{"compound": "NaCl(100)/CdP2(100) heterostructure", "method": "r²SCAN+rVV10 with HSE06 band edges", "valence offset (film less substrate) [eV]": -3.33, "conduction offset (film less substrate) [eV]": 1.23}